Calculated properties

model 4 of SiO2 on polar 4H-SiC surfaces, C dangling bond (backed by three C, a C on a Si site of the top layer) with added OH (charge 0; 0.2 Å into the amorphous SiO2 from the interface at the Si face (0001) of 4H-SiC; nearest its centre are O at 0.5 Å, H at 0.9 Å and C at 1.1 Å) in a stack | PBEsol on HSE06 geometries (remark: atoms' shifts narrowly missed their lab check; one small model of the interface) | defect-induced Si 2p core-level binding-energy shift without final-state effects, for an individual atom 3.4 Å from the defect centre -0.02 eV | defect-induced O 1s core-level binding-energy shift without final-state effects, for an individual atom 3.4 Å from the defect centre 0.06 eV | defect-induced Si 2p core-level binding-energy shift without final-state effects, for an individual atom 3.8 Å from the defect centre 0.01 eV | defect-induced Si 2p XPS binding energy shift in the initial-state approximation, averaged over 2 atoms located 3.9 Å from the center of the defect 0.01 eV | defect-induced C 1s core-level binding-energy shift without final-state effects, for an individual atom 4.1 Å from the defect centre 0.00 eV
orthorhombic Hf0.5Zr0.5O2(100)/amorphous SiO2 stack, O vacancy (charge 0; 0.4 Å into the orthorhombic Hf0.5Zr0.5O2 from the interface; nearest its centre are Zr at 1.8 Å, Hf at 1.9 Å and O at 2.6 Å) in a stack | PBEsol on HSE06 geometries (remark: atoms' shifts narrowly missed their lab check; one small model of the interface; the alloy is an ordered stand-in) | defect-induced Si 2p core-level binding-energy shift without final-state effects, for an individual atom 3.5 Å from the defect centre 0.01 eV | defect-induced O 1s XPS binding energy shift in the initial-state approximation, averaged over the 2 atoms forming the lower-valued of 2 sets located 3.6 Å from the center of the defect 0.00 eV | defect-induced initial-state O 1s binding-energy shift for one atom 3.6 Å from the defect center (higher-valued of 2 site types at that distance) 0.04 eV
SiO2/GaN stack with interfaces on the polar GaN faces, O vacancy (charge 0; 3.6 Å into the amorphous SiO2 from the interface at the Ga face (0001) of GaN; nearest its centre are Si at 1.4 Å, Si at 1.4 Å and O at 2.4 Å) in a stack | PBEsol on HSE06 geometries (remark: atoms' shifts narrowly missed their lab check; one small model of the interface) | defect-induced Si 2p XPS binding energy shift in the initial-state approximation, averaged over 2 atoms located 1.4 Å from the center of the defect -0.15 eV | defect-induced O 1s XPS binding energy shift in the initial-state approximation, averaged over 2 atoms located 2.4 Å from the center of the defect -0.01 eV | defect-induced O 1s core-level binding-energy shift without final-state effects, for an individual atom 2.5 Å from the defect centre -0.04 eV | defect-induced O 1s core-level binding-energy shift without final-state effects, for an individual atom 2.6 Å from the defect centre -0.09 eV | defect-induced O 1s XPS binding energy shift in the initial-state approximation, averaged over the 2 atoms forming the lower-valued of 2 sets located 2.7 Å from the center of the defect -0.20 eV | defect-induced O 1s BE shift without final-state effects (mean of 2 atoms 2.7 Å from the defect center, higher signed value of the 2 site types there) 0.17 eV
(110)Si/SiO2 structure (model no. 2), Si dangling bond (backed by three O) (charge 0; spin moment 1 μB; 3.5 Å into the amorphous SiO2 from the interface; nearest its centre are Si at 0.0 Å, O at 1.6 Å and O at 1.6 Å) in a stack | PBEsol on HSE06 geometries (remark: atoms' shifts narrowly missed their lab check; one small model of the interface) | defect-induced Si 2p core-level binding-energy shift without final-state effects, for an individual atom 0.0 Å from the defect centre 0.35 eV | defect-induced O 1s BE shift without final-state effects (one atom 1.6 Å from the defect center, lower signed value of the 2 site types there) 0.09 eV | defect-induced initial-state O 1s binding-energy shift for one atom 1.6 Å from the defect center (higher-valued of 2 site types at that distance) 0.15 eV | defect-induced O 1s core-level binding-energy shift without final-state effects, for an individual atom 1.7 Å from the defect centre 0.13 eV | defect-induced Si 2p core-level binding-energy shift without final-state effects, for an individual atom 3.0 Å from the defect centre 0.01 eV | defect-induced Si 2p XPS binding energy shift in the initial-state approximation, averaged over 2 atoms located 3.2 Å from the center of the defect 0.03 eV
film of HfO2 on SiO2-covered Si(001), interstitial H (charge +1; 7.8 Å into the Si from the Si/SiO2 interface at the channel's lower face; nearest its centre are H at 0.0 Å, Si at 1.6 Å and Si at 1.6 Å) in a stack | PBEsol on HSE06 geometries (remark: atoms' shifts narrowly missed their lab check; one small model of the interface) | defect-induced Si 2p XPS binding energy shift in the initial-state approximation, averaged over 2 atoms located 1.6 Å from the center of the defect 0.85 eV | defect-induced Si 2p XPS binding energy shift in the initial-state approximation, averaged over 3 atoms located 3.0 Å from the center of the defect 0.31 eV | defect-induced Si 2p XPS binding energy shift in the initial-state approximation, averaged over 2 atoms located 3.1 Å from the center of the defect 0.32 eV | defect-induced Si 2p core-level binding-energy shift without final-state effects, for an individual atom 3.2 Å from the defect centre 0.32 eV | defect-induced Si 2p core-level binding-energy shift without final-state effects, for an individual atom 3.8 Å from the defect centre 0.27 eV | defect-induced Si 2p XPS binding energy shift in the initial-state approximation, averaged over 3 atoms located 3.9 Å from the center of the defect 0.25 eV
Si3N4/GaN stack with interfaces on the polar GaN faces, N vacancy (charge +1; 1.5 Å into the amorphous Si3N4 from the interface at the Ga face (0001) of GaN; nearest its centre are Si at 1.6 Å, Si at 1.8 Å and N at 2.4 Å) in a stack | PBEsol on HSE06 geometries (remark: atoms' shifts narrowly missed their lab check; one small model of the interface; a bond of the stack has broken) | defect-induced Si 2p core-level binding-energy shift without final-state effects, for an individual atom 1.6 Å from the defect centre 0.34 eV | defect-induced Si 2p core-level binding-energy shift without final-state effects, for an individual atom 1.8 Å from the defect centre -0.08 eV | defect-induced N 1s core-level binding-energy shift without final-state effects, for an individual atom 2.4 Å from the defect centre 0.41 eV | defect-induced N 1s BE shift without final-state effects (one atom 2.7 Å from the defect center, lower signed value of the 2 site types there) -0.79 eV | defect-induced initial-state N 1s binding-energy shift for one atom 2.7 Å from the defect center (higher-valued of 2 site types at that distance) 0.46 eV | defect-induced Ga 2p core-level binding-energy shift without final-state effects, for an individual atom 2.7 Å from the defect centre 0.87 eV
(001)-oriented monoclinic HfO2 on amorphous SiO2, O vacancy (charge 0; 0.2 Å into the monoclinic HfO2 from the interface; nearest its centre are Si at 1.4 Å, O at 1.9 Å and Hf at 2.2 Å) in a stack | PBEsol on HSE06 geometries (remark: atoms' shifts narrowly missed their lab check; one small model of the interface) | defect-induced Si 2p core-level binding-energy shift without final-state effects, for an individual atom 1.4 Å from the defect centre -0.74 eV | defect-induced O 1s core-level binding-energy shift without final-state effects, for an individual atom 1.9 Å from the defect centre 0.16 eV | defect-induced Hf 4f core-level binding-energy shift without final-state effects, for an individual atom 2.2 Å from the defect centre -0.06 eV | defect-induced Hf 4f core-level binding-energy shift without final-state effects, for an individual atom 2.5 Å from the defect centre -0.33 eV | defect-induced O 1s core-level binding-energy shift without final-state effects, for an individual atom 2.6 Å from the defect centre 0.03 eV | defect-induced O 1s core-level binding-energy shift without final-state effects, for an individual atom 2.7 Å from the defect centre -0.28 eV
Si(001) with an overlayer of Al2O3, Si dangling bond (backed by three Si) (charge 0; spin moment 1 μB; 0.6 Å into the Si from the interface; nearest its centre are Si at 0.0 Å, Si at 2.3 Å and Si at 2.3 Å) in a stack | PBEsol on HSE06 geometries (remark: atoms' shifts narrowly missed their lab check; one small model of the interface) | defect-induced Si 2p XPS binding energy shift in the initial-state approximation, averaged over 2 atoms located 3.9 Å from the center of the defect 0.01 eV | defect-induced Si 2p XPS binding energy shift in the initial-state approximation, averaged over 3 atoms located 4.1 Å from the center of the defect 0.00 eV | defect-induced O 1s core-level binding-energy shift without final-state effects, for an individual atom 4.1 Å from the defect centre 0.01 eV | defect-induced O 1s core-level binding-energy shift without final-state effects, for an individual atom 4.3 Å from the defect centre 0.00 eV | defect-induced O 1s core-level binding-energy shift without final-state effects, for an individual atom 4.4 Å from the defect centre 0.00 eV
all-amorphous Al2O3-on-SiO2 stack, O vacancy (charge 0; 0.5 Å into the amorphous SiO2 from the interface; nearest its centre are Si at 1.3 Å, Al at 1.5 Å and O at 2.5 Å) in a stack | PBEsol on HSE06 geometries (remark: atoms' shifts narrowly missed their lab check; one small model of the interface) | defect-induced Si 2p core-level binding-energy shift without final-state effects, for an individual atom 1.3 Å from the defect centre -0.04 eV | defect-induced Al 2p core-level binding-energy shift without final-state effects, for an individual atom 1.5 Å from the defect centre 0.43 eV | defect-induced O 1s BE shift without final-state effects (one atom 2.5 Å from the defect center, lower signed value of the 2 site types there) -0.04 eV | defect-induced initial-state O 1s binding-energy shift for one atom 2.5 Å from the defect center (higher-valued of 2 site types at that distance) 0.25 eV | initial-state contribution to the defect-induced O 1s binding-energy shift ΔEB of an individual atom 2.6 Å from the defect center (algebraically 3rd highest of 3 distinct shifts at that distance) -0.22 eV | initial-state O 1s BE shift due to the defect for the atom with the 2nd highest of 3 distinct values 2.6 Å from its center -0.10 eV
Si(001) with an overlayer of Si4O5N2, Si vacancy (charge -1; spin moment 1 μB; 1.8 Å into the Si from the interface; nearest its centre are O at 1.5 Å, Si at 2.3 Å and Si at 2.3 Å) in a stack | PBEsol on HSE06 geometries (remark: atoms' shifts narrowly missed their lab check; one small model of the interface) | initial-state ΔBE(Si 2p) due to the defect (single atom, highest ΔBE of 3 site types 4.0 Å from defect center) -0.27 eV | defect-induced Si 2p core-level binding-energy shift without final-state effects, for an individual atom 4.1 Å from the defect centre -0.48 eV | defect-induced O 1s core-level binding-energy shift without final-state effects, for an individual atom 4.2 Å from the defect centre -0.12 eV
SiO2 on Si3N4 (model 2), Si dangling bond (backed by three N) (charge +1; 2.5 Å into the amorphous Si3N4 from the interface; nearest its centre are Si at 0.0 Å, N at 1.7 Å and N at 1.7 Å) in a stack | PBEsol on HSE06 geometries (remark: atoms' shifts narrowly missed their lab check; one small model of the interface) | defect-induced Si 2p core-level binding-energy shift without final-state effects, for an individual atom 0.0 Å from the defect centre 1.94 eV | defect-induced N 1s XPS binding energy shift in the initial-state approximation, averaged over the 2 atoms forming the lower-valued of 2 sets located 1.7 Å from the center of the defect 1.27 eV | defect-induced initial-state N 1s binding-energy shift for one atom 1.7 Å from the defect center (higher-valued of 2 site types at that distance) 1.41 eV | defect-induced N 1s core-level binding-energy shift without final-state effects, for an individual atom 2.6 Å from the defect centre 1.04 eV | defect-induced Si 2p XPS binding energy shift in the initial-state approximation, averaged over 2 atoms located 2.7 Å from the center of the defect 0.96 eV | defect-induced Si 2p core-level binding-energy shift without final-state effects, for an individual atom 3.0 Å from the defect centre 0.69 eV
SiO2 on Si0.75Ge0.25(001) strained to Si, interstitial H (charge +1; 1.0 Å into the Si0.75Ge0.25 from the interface; nearest its centre are H at 0.0 Å, Si at 1.6 Å and Si at 1.6 Å) in a stack | PBEsol on HSE06 geometries (remark: atoms' shifts narrowly missed their lab check; one small model of the interface; the alloy is an ordered stand-in) | defect-induced Si 2p BE shift without final-state effects (one atom 3.3 Å from the defect center, lower signed value of the 2 site types there) 0.40 eV | defect-induced initial-state Si 2p binding-energy shift for one atom 3.3 Å from the defect center (higher-valued of 2 site types at that distance) 0.49 eV | defect-induced O 1s core-level binding-energy shift without final-state effects, for an individual atom 3.3 Å from the defect centre 0.40 eV | defect-induced O 1s core-level binding-energy shift without final-state effects, for an individual atom 3.5 Å from the defect centre 0.37 eV | defect-induced O 1s XPS binding energy shift in the initial-state approximation, averaged over 2 atoms located 3.8 Å from the center of the defect 0.38 eV | defect-induced Si 2p core-level binding-energy shift without final-state effects, for an individual atom 3.9 Å from the defect centre 0.45 eV